First-principles data

Crystal  Symmetry  Theory  Result
tetragonal La2Co4Ge3Sb  #99  DFT (r2SCAN)  states at the Fermi level per eV per atom of its element (Sb 5p) 0.20
LaNiPdSbAs  P4/nmm  DFT (r2SCAN)  states at the Fermi level per eV per atom of its element (As 4s) 0.019; states at the Fermi level per eV per atom of its element (As 4p) 0.42
BaPt3Ga2  P6/mmm  DFT (r2SCAN)  states at the Fermi level per eV per atom of its element (Ba 5d) 0.30; states at the Fermi level per eV per atom of its element (Pt 5d) 0.15; states at the Fermi level per eV per atom of its element (Ga 4s) 0.053; states at the Fermi level per eV per atom of its element (Ga 4p) 0.24
tetragonal Sc5MgPd4  #123  DFT (r2SCAN)  states at the Fermi level per eV per atom of its element (Sc 3d) 0.80; states at the Fermi level per eV per atom of its element (Pd 4d) 0.21